Calculated properties

SrCl2 (strontium dichloride) [#186] by r2SCAN+rVV10 → total magnetic moment per atom 0.00 Bohr magnetons per atom
NbMoCl6 [#5] by r2SCAN+U → total magnetic moment per atom 0.12 Bohr magnetons per atom
SrNiIn2 [#63] by r2SCAN meta-GGA → total magnetic moment per atom 0.00 Bohr magnetons per atom
ZrVCrIn [F-43m] by r2SCAN+rVV10 → total magnetic moment per atom 0.00 Bohr magnetons per atom
Lu5Si3B [#193] by r2SCAN meta-GGA → total magnetic moment per atom 0.00 Bohr magnetons per atom
CoZn [#221] by GGA-PBE → total magnetic moment per atom 0.31 Bohr magnetons per atom
Na2Li6PtO6 [#148] by r2SCAN meta-GGA → total magnetic moment per atom 0.00 Bohr magnetons per atom
MnAsTe3 [#148] by r2SCAN+rVV10 → total magnetic moment per atom 0.00 Bohr magnetons per atom
RbCaYF6 [F-43m] by r2SCAN meta-GGA → total magnetic moment per atom 0.00 Bohr magnetons per atom
NaPt2Se3 [R-3m] by r2SCAN+rVV10 → total magnetic moment per atom 0.00 Bohr magnetons per atom
RbMn3TiO8 [Cm] by r2SCAN meta-GGA → total magnetic moment per atom 0.31 Bohr magnetons per atom
Cs2LiAlCl6 [#225] by PBE0 → total magnetic moment per atom 0.00 Bohr magnetons per atom